Cs2NaInI4 (P2/m), +3% biaxial strain in the (001) plane; DFT (PBEsol) (remark: without LO-TO splitting); top zone-centre optical mode 104 1/cm
Au4AgSn3 (Pmm2), +1% uniaxial strain along [001]; optB88-vdW (remark: doubtful: it relaxed to a cell whose proportions differ from the given one's by over 8%); cell volume per atom 23.4 Å3/atom